Simulation summary

Task: estimate the HSE06 under pressure (with r²SCAN+rVV10's cells and pressures) result for Y₆NiI₁₀ (space group P1̄).
Answer: dE_g/d ln V of the lowest direct gap (HSE06) 2.35 eV